First-principles data

tetragonal aluminum niobium oxide AlNbO4 (No. 119); GGA-PBEsol (remark: doubtful); CBM effective mass 0.53 m₀
tetragonal InPO4 (No. 141); TASK; CBM effective mass 0.41 m₀
orthorhombic silver aluminum fluoride Ag2AlF5 (No. 71); r2SCAN meta-GGA; CBM effective mass 0.57 m₀
monoclinic MgZnHg4Se4Te2 (No. 8); r2SCAN meta-GGA (remark: doubtful: the gap is so narrow that the bands may be inverted); CBM effective mass 0.04 m₀
trigonal Sc2O2Se (No. 164); AM05+U; CBM effective mass 0.75 m₀
trigonal cadmium mercury zinc telluride CdHgZnTe3 (No. 156); TASK; CBM effective mass 0.08 m₀
orthorhombic indium gallium aluminum phosphide In2Ga3AlP6 (No. 25); r2SCAN meta-GGA (remark: doubtful); CBM effective mass 0.20 m₀
tetragonal Mg2PbSiSb4 (No. 82); HISS; CBM effective mass 0.28 m₀